Computed values

[r2SCAN + SOC + Boltzmann transport] C14 YOs2 (remark: the same calculation in r2SCAN missed its lab check; the phonons aren't converged; the lattice has imaginary phonons at 295 K in one or more functionals; the mean free path is too short for Boltzmann transport to be reliable): phonon-limited resistivity at 373 K (along a) = 195 μΩ cm, phonon-limited resistivity at 373 K (along c) = 109 μΩ cm, phonon-limited resistivity at 373 K (averaged over directions) = 154 μΩ cm
[r2SCAN + SOC + Boltzmann transport] LuCu2 (Imma) (remark: the same calculation in r2SCAN missed its lab check): phonon-limited resistivity at 373 K (along a) = 17.0 μΩ cm, phonon-limited resistivity at 373 K (along b) = 28.5 μΩ cm, phonon-limited resistivity at 373 K (along c) = 36.1 μΩ cm, phonon-limited resistivity at 373 K (averaged over directions) = 24.6 μΩ cm
[r2SCAN + Boltzmann transport] LiRh3 (Imm2) (remark: this method missed its lab check): phonon-limited resistivity at 373 K (along a) = 9.65 μΩ cm, phonon-limited resistivity at 373 K (along b) = 23.9 μΩ cm, phonon-limited resistivity at 373 K (along c) = 15.4 μΩ cm, phonon-limited resistivity at 373 K (averaged over directions) = 14.3 μΩ cm